Computed values

With DFT (PBEsol), we obtain for gallium(III) antimonide (space group #216) (in shear on (111) along [11-2], other stresses relaxed) (remark: the same calculation in r2SCAN missed its lab check) an ideal shear strength (first peak of the true stress) of 3.19 GPa.